First-principles data

crystal  space group  system  functional  result
Sc4Rh7Ge6  Im-3m  (111) surface  learned potential, on a structure that it relaxed and DFT didn't  C adsorption energy from a machine-learned potential (geometry optimized with that potential, not DFT) 2.75 eV; CH3 adsorption energy E_ads by machine-learned force field (MLFF-optimised geometry, not re-optimised with DFT) 0.20 eV; MLIP adsorption energy of C relative to that of CH3 (MLIP-relaxed structure, no DFT relaxation) 2.55 eV
wolframite-type MgO4W  -  -  DFT-r2SCAN  net magnetization 0.00 μB per atom
CoAl3O6  R-3  -  DFT-r2SCAN  bulk modulus 260 GPa
tetragonal Li2Nb2Rh3  I4/mmm, No. 139  -  r2SCAN+rVV10  modulus of volume elasticity 68 GPa; G-modulus 27 GPa; E 71 GPa